Calculated properties

hybrid DFT (HSE06) run on Ti₄Mo₂Si₅ (C2/c), Ge_Si center (next to 4 Mo, 3 Si and 3 Ti), 1 in 20 finished: density of states within about 0.4 eV of the Fermi level = 0.311 states/eV per atom
TM run on LiTiPtAl (P4/nmm) finished: density of states within about 0.4 eV of the Fermi level = 0.508 states/eV per atom
DFT (r2SCAN) run on Ta₄CN₃ (P6̄m2), O_N center (site 1 of 2), 1 in 12 finished: density of states within about 0.4 eV of the Fermi level = 0.277 states/eV per atom
MS-PBEl run on L12 PtNi₃ finished: density of states within about 0.4 eV of the Fermi level = 1.121 states/eV per atom, spin polarisation near the Fermi level = -62.96 %, largest spin moment on one atom = 0.851 μB